transition-state theory on r2SCAN+rVV10 gives the reaction CH2CH(CH3)2* → H* + CH2C(CH3)2(g) (β-hydride elimination; the group's β H atom goes to the Si atom that bore the alkyl) at the two atoms of one dimer (Si-CH2CH(CH3)2 and Si-H) on H-terminated Si(001)-2×1 (except at the reaction site) (periodic cell with a 2.36 nm² cross section) (remark: not checked against measurements) a log₁₀(k/s⁻¹) for barrier crossing at 400 °C of -7.4, a log₁₀(k/s⁻¹) for barrier crossing at 600 °C of -2.6, a log₁₀(k/s⁻¹) for barrier crossing at 800 °C of 0.4 and a log₁₀(k/s⁻¹) for barrier crossing at 1000 °C of 2.5.